zirconium molybdenum sulfide (ZrMoS₄), two-dimensional crystal, under an in-plane biaxial strain of +3.6%
functional: PET-OMat-S (machine-learned potential)
energy relative to the unstrained structure: 31.39 meV per atom
mean in-plane 2D stress (positive = tensile): 3.865 N/m

Al₄TeSe₂S, two-dimensional crystal, +2% in-plane uniaxial strain perpendicular to the shortest lattice vector
functional: PBEsol
remark: doubtful
E_vac − E_CBM: 3.91 eV